crystal, space group, method, optical transmission window width above the lowest-energy plasmon [eV], hyperbolic bandwidth [eV], C* value in CIELAB colour space, CIE L*, CIE a*, CIE b*
Th6AsS4, "C2/m, #12", r2SCAN, 0.00, 0.00, 16, 82, 1, 16